According to r2SCAN+rVV10, K2LiLuAs2 (space group Ibam, no. 72) has an energy above hull of 0.0 meV/atom, a cohesive energy of 3.33 eV/atom and a density of 4.03 g/cm³.